Calculations on Si: the Si(001) surface with 3 O and 1 H added, structure c69aaf with PBEsol yield an E − E$_{initial}$ of -0.05 eV. With PBEsol, we obtain for HfO2: monoclinic HfO2 with 3 H added, in charge state +1, structure a9db79 an E − E$_{initial}$ of -0.76 eV. With PBEsol, we obtain for SiC: 4H-SiC with 1 Al and 3 C added, and 3 Si removed, structure 972022 an E − E$_{initial}$ of -11.45 eV. Calculations on GaN: GaN with 1 O added, and 1 Ga and 1 N removed, in charge state −1, structure 609cf9 with DFT (r2SCAN) yield an E − E$_{initial}$ of -1.27 eV. Calculations on MoSe2: monolayer MoSe2 with 1 C, 1 O and 1 H added, and 1 Se removed, structure 1d3a27 with PBEsol yield an E − E$_{initial}$ of 2.31 eV. With DFT (r2SCAN), we obtain for Al2O3: α-Al2O3 with 2 C, 1 O and 1 Si added, and 3 Al removed, in charge state +1, structure 89a0e3 an E − E$_{initial}$ of -0.17 eV.